Computed values

With PBEsol, we obtain for SrRu2S4O2 (C2) (-2% biaxial strain in the (001) plane) a density of states within about 0.2 eV of the Fermi energy of 0.528 states/eV per atom, a strain-induced change in total energy of 7.278 meV/atom and a mean in-plane stress σ∥ (positive = tensile) of -3.122 GPa.

With MACE-MPA-0 (machine-learned potential), we obtain for CoNiRu₂Y₈ (No. 89) a cell volume per atom of 24.0 A^3/atom.